Within r²SCAN+rVV10, the reaction Si-C + HF → Si-F + H-C of one molecule with one Si-C bond in organosilicate glass (SiCOH) with CH2 as a quarter of its bridges (modelled as Si32C16O48H32) (at one 1.86 Å bond picked for a low transition state, with the attacked Si bonded to 2 O and 2 C, and the leaving C to 2 H and 2 Si at angles of 105°, 106° and 126° to the bond, before the molecule comes) (remark: the glass is a bond-switching model) is found to have a QTAIM charge of the attacked Si center of 3.04 e and a q_Bader(leaving C) of -1.46 e. Hf₀.₅Zr₀.₅O₂:Ti (Pca2₁, Ti on 25% of cation sites) (zero stress, one Hf₁₂Zr₁₂Ti₈O₆₄ special quasirandom structure (SQS)) was studied in PBEsol (remark: not checked against measurements), where its average ion-clamped dielectric constant ε_∞ equals 5.91. the reaction SiHCl* → SiCl* + H* on Si/Ti-terminated Ti5Si3(0001) was studied in harmonic transition-state theory on RPBE//rev-vdW-DF2 (remark: the program warned about an electronic state; its magnetic state may differ from rev-vdW-DF2's; the barrier may be too low, as DFT didn't follow the whole path), where its log10 of the forward rate constant in s⁻¹ at 200 °C equals 4.7, its log10 of the forward rate constant in s⁻¹ at 300 °C equals 6.2 and its log10 of the forward rate constant in s⁻¹ at 400 °C equals 7.2. Within HSE06 on r²SCAN+rVV10 geometries, wurtzite AlN alloyed with Ga at 83.3% of the cation sites (stress-free, single Ga₄₀Al₈N₄₈ special quasirandom structure, lowest-barrier path found without constraints for polarization reversal in 48 formula units) is found to have a calculated E_gap (at the transition state) of 3.4 eV. The reaction Cu(C2H5)2* → Cu vacancy + Cu(C2H5)2(g) at a top Cu atom (originally bonded to 4 Cl) on CuCl2(001) (1.67 nm² cell) was studied in HSE06-D3(BJ)//r²SCAN+rVV10 (remark: not checked against measurements; a lower magnetic state may exist; a state may be metastable; an electron also moves, which the equation doesn't show; its electronic state is in doubt), where its etch product desorption energy equals 3.13 eV. Within rev-vdW-DF2, α-AlF3 [R-3c] (remark: not checked against measurements) is found to have a heat of formation at 298 K from solid aluminum and F₂ gas at 1 bar, with harmonic phonons of -3.653 eV per atom. Within RPBE//rev-vdW-DF2, the reaction Ni(iPr-amd)2* → Ni(iPr-amd)* + iPr-amd* on Ni/Si-terminated NiSi(111) precovered with 2.6 H per nm² (1.54 nm² cell, iPr-amd: N,N'-diisopropylacetamidinate) (remark: the layer rearranges into a higher form than its reference, and a lower one may exist) is found to have a transition-state energy referenced to the vapor-phase reactant of -0.01 eV and a transition-state destabilisation relative to the clean surface, both energies referenced to the gas (positive = less stable) of -0.87 eV. Within HSE06-D3(BJ)//r²SCAN+rVV10, the reaction [C5H9O2]* + HfCl4 → Cl* + [C5H9O2]HfCl3 at a full inhibitor layer of pivalic acid (bound by tBuCOOH + OH* → C5H9O2* + H2O; 2.8 per nm²) on amorphous SiO₂ with 4.1 OH/nm² (1.45 nm² of surface per supercell) (remark: not checked against measurements; a higher saddle may lie on the way; one patch of a glass that a learned potential made; the slab has a lower form) is found to have an energy of the transition state with respect to the separated reactants of 0.04 eV and an activation barrier relative to the adsorbed state of 1.20 eV. Within ωB97M-V/SMD//B3LYP-D4 with 12 explicit outer waters and a learned potential's vibrations, the octahedral-to-trigonal-bipyramidal coordination change from singlet [Zn(OH)(H₂O)₅]⁺ to singlet [Zn(OH)(H₂O)₄]⁺ in water (balanced with H2O(l)) (remark: not checked against measurements; unsure by about 10 kJ/mol) is found to have a standard Gibbs energy change at 25 °C of 2.0 kJ mol⁻¹. the intermediate in the aqueous oxidation of the Si-Si bond of SiH(GeH3)2-SiH3 (a cluster model of SiGe) by HO2⁻ (3 further explicit waters, etchant at 1 mol/L, multistep oxidation; at this point: with the bond whole) was studied in ωB97M-V/SMD//B3LYP-D4, where its bond order (Wiberg) of the Si–Si linkage to the departing fragment equals 0.92, its central Si atomic charge (IAO) equals 0.06 e and its IAO charge on the leaving Si equals 0.54 e. Within DLPNO-CCSD(T)/CBS//B3LYP-D4 plus ωB97M-V/SMD solvation with no outer waters and a literature proton hydration energy, the addition of H⁺ and Cl⁻ to neutral [HfCl₂(OH)₂(H₂O)₂] in water to form [HfCl₃(OH)(H₂O)₂] with elimination of H₂O (remark: not checked against measurements, and ωB97M-V/SMD's mean absolute error on binding constants is 8.1 log units) is found to have a log_10 K (25 °C) of 7.1. Within vdW-DF2, Cl2 adsorbed on bare θ-TaN(0001), ending in Ta (coverage 1.12 per nm², reacted: split into 2 × Cl (on Ta), 1 Cl-Cl bond opened) (remark: the surface is metastable, as it has a lower form) is found to have a shortest Cl-Ta bond length between adsorbate and surface of 2.56 Å.